DFT results

A neutral native Cu interstitial in orthorhombic SrCu2Al3 in Cmcm, #63 (24-atom cell, from the pure elements) was studied in PET-OMat-S (machine-learned potential), where its E_f equals 1.43 eV.
Within MACE-MPA-0 (machine-learned potential), a Ni dopant on a Co site (12-fold site) in tetragonal CrCo5As in P4/mmm, #123 (1 in 20) is found to have a substitution energy of -0.05 eV.
tetragonal ordered Mg0.75Zn0.25Au in P4/mmm, #123 was studied in GGA-PBEsol (remark: without LO-TO splitting), where its highest optical phonon frequency at Γ equals 277 cm-1.
A neutral H interstitial in monoclinic MnAlB in C2/m, #12 (36-atom cell) was studied in GGA-PBEsol, where its DOS near EF (about ±0.4 eV) equals 0.322 states/eV per atom.
Within GGA-PBEsol, monoclinic Cs3TlGa2O6 in C2/m, #12 is found to have a low-frequency dielectric constant of 20.4.
Within r2SCAN+SOC, Ag substituting for Au in BaAuCu in P-6m2 (1 in 8) (remark: doubtful) is found to have a DOS near EF (about ±0.4 eV) of 0.398 states/eV per atom.
Within PBEsol+D3, a two-dimensional (2D) nanosheet of orthorhombic silicon diarsenide (2 layers) is found to have a calculated bandgap of 1.14 eV.
A (001)-oriented surface of monoclinic VSiO3 in C2/c, #15 (7.4 Å film) was studied in HSE06 hybrid DFT (remark: not the ground state), where its magnetic moment per atom equals 0.47 μB/atom.
Within r2SCAN+SOC, a two-dimensional (2D) nanosheet of monoclinic ZrSnS4 in Cm, #8 (2 layers) is found to have a calculated bandgap of 0.65 eV.
Within PBEsol+DMFT, a neutral missing Te atom (next to 3 Cr and 1 In) in rhombohedral InCr3VTe8 in R3m, #160 (26-atom cell) is found to have a largest persistent d-electron local moment in the paramagnet of 3.618 μB and a largest instantaneous d-shell magnetic moment of 3.805 μB.
Al substituting for Si in a sheet of SiP (1 in 32) was studied in r2SCAN+rVV10, where its total spin moment per cell equals 1 μB and its highest spin magnetic moment among all atomic sites equals 0.080 μB.
orthorhombic TaWAs2 in Amm2, #38 was studied in TPSS, where its DOS near EF (about ±0.4 eV) equals 0.565 states/eV per atom.
tetragonal Sc4SbTe3 in I4/mmm, #139 was studied in DFT-LDA, where its DOS near EF (about ±0.2 eV) equals 0.660 states/eV per atom.
Within GGA-PBEsol, ε-tantalum(III) nitride in P-62m, #189 is found to have a DOS near EF (about ±0.4 eV) of 0.113 states/eV per atom.
Within r2SCAN meta-GGA, a neutral missing Ba atom (4-fold site) in orthorhombic Ba5SbP2 in Fmmm, #69 (32-atom cell) is found to have a DOS near EF (about ±0.4 eV) of 0.376 states/eV per atom.
Within r2SCAN meta-GGA, a (010)-oriented surface of orthorhombic Ru2CuAl3 in Cmmm, #65 (12.5 Å film) is found to have an E_surf of 2.21 J m-2.